DFT results

Within HSE06, Nb2O4BrCl (Pmn2_1, orthorhombic) is found to have a calculated E_g (direct) of 3.16 eV.
rubidium germanium bromide (Pc, monoclinic) was studied in HSE06, where its calculated E_g (direct) equals 2.51 eV.
As measured, Li3AlN2 (Ia-3) has a band gap of 4.4 eV (direct). Within HSE06, lithium aluminum nitride (Ia-3, cubic) is found to have a calculated E_g (direct) of 4.15 eV.
Within HSE06, K2Ag2ZrTe4 (potassium silver zirconium telluride) (C222, orthorhombic) is found to have a calculated E_g (direct) of 1.91 eV.